RuIr₂Te₆ (#12)
functional: DFT-r2SCAN
optical dielectric constant (real part, 633 nm): 19
Im(ε) at 633 nm: 19